Simulation summary

sphalerite (ZnS), aluminum–sodium defect pair (Al(Zn)–Na(Zn)), charge 0, Cs symmetry by HSE06 at r2SCAN's lattice (remark: the defect has a further local mode, which wasn't calculated) => mean distance from Al to 4 S neighbours (for the defect's Al, 64-site cell, one k-point) 2.259 Å